Simulation summary

LAK on r2SCAN+rVV10 geometries gives 2H-stacked WSe2 (P63/mmc) in which tellurium substitutes for 1% of the selenium atoms (impurity density 3.2×10²⁰ cm⁻³) (bulk layered crystal, periodic array of neutral dopants, at the undoped r2SCAN+rVV10 lattice, no spin-orbit coupling) (remark: not checked against measurements) an energy of the conduction-band valley at fractional position 0.25 along the K→H line relative to the conduction-band minimum, undoped host of 0.260 eV, a doping-induced change in the energy of the conduction valley at 0.25 of the way along K→H relative to the CBM of 0.006 eV, a depth of the K hole valley below the top of the valence band in the undoped host of 0.223 eV and a change on doping in the depth of the valence valley at K below the valence band edge of -0.006 eV. TASK on r2SCAN+rVV10 geometries gives 2H-stacked WS2 (P63/mmc) in which germanium substitutes for 2.08% of the sulfur atoms (impurity density 7.7×10²⁰ cm⁻³) (bulk layered crystal, periodic array of neutral dopants, at the undoped r2SCAN+rVV10 lattice, site symmetry 3m, no spin-orbit coupling) (remark: not checked against measurements; another form is close in energy, and other methods may prefer it) an energy of the conduction-band valley at fractional position 0.25 along the K→H line relative to the conduction-band minimum, undoped host of 0.023 eV and a doping-induced change in the energy of the conduction valley at 0.25 of the way along K→H relative to the CBM of 0.033 eV. TASK on r2SCAN+rVV10 geometries predicts that 2H-stacked MoSe2 (P63/mmc) in which osmium substitutes for 4.17% of the molybdenum atoms (impurity density 6.7×10²⁰ cm⁻³) (bulk layered crystal, periodic array of neutral dopants, at the undoped r2SCAN+rVV10 lattice, site symmetry mm2, no spin-orbit coupling) (remark: not checked against measurements; another form is close in energy, and other methods may prefer it) has an energy of the conduction-band valley at fractional position 0.25 along the K→H line relative to the conduction-band minimum, undoped host of 0.032 eV, a doping-induced change in the energy of the conduction valley at 0.25 of the way along K→H relative to the CBM of -0.065 eV, a depth of the K hole valley below the top of the valence band in the undoped host of 0.330 eV and a change on doping in the depth of the valence valley at K below the valence band edge of -0.023 eV. LAK on r2SCAN+rVV10 geometries gives 2H-stacked WSe2 (P63/mmc) in which zirconium substitutes for 4.17% of the tungsten atoms (impurity density 6.7×10²⁰ cm⁻³) (bulk layered crystal, periodic array of neutral dopants, at the undoped r2SCAN+rVV10 lattice, no spin-orbit coupling) (remark: not checked against measurements) an energy of the conduction-band valley at fractional position 0.25 along the K→H line relative to the conduction-band minimum, undoped host of 0.262 eV, a doping-induced change in the energy of the conduction valley at 0.25 of the way along K→H relative to the CBM of 0.022 eV, a depth of the K hole valley below the top of the valence band in the undoped host of 0.222 eV and a change on doping in the depth of the valence valley at K below the valence band edge of -0.038 eV. TASK on r2SCAN+rVV10 geometries gives 2H-stacked WS2 (P63/mmc) in which iodine substitutes for 2.08% of the sulfur atoms (impurity density 7.7×10²⁰ cm⁻³) (bulk layered crystal, periodic array of neutral dopants, at the undoped r2SCAN+rVV10 lattice, no spin-orbit coupling) (remark: not checked against measurements; its carriers are neither clearly free nor bound) an energy of the conduction-band valley at fractional position 0.25 along the K→H line relative to the conduction-band minimum, undoped host of 0.022 eV and a doping-induced change in the energy of the conduction valley at 0.25 of the way along K→H relative to the CBM of 0.140 eV.